Simulation summary

We ran DFT-r2SCAN on a (0001)-oriented surface of scandium zirconium nitride (Sc2Zr7N10) (P63/mmc, No. 194) and found that its surface energy is 0.33 J m⁻². When rhodium iridium sulfide (Rh2IrS4) (C2/m, No. 12) is calculated with r²SCAN+rVV10, the shear modulus is 88 GPa and the elastic modulus is 227 GPa.